Computed values

According to r2SCAN, B at the Σ11 (113)[1-10] symmetric tilt grain boundary in fcc Cu (one solute atom per 0.85 nm²) (remark: this method missed its lab check) has a min E_seg vs. interstitial solute in bulk Cu (E_seg < 0: segregation favored) of -1.19 eV.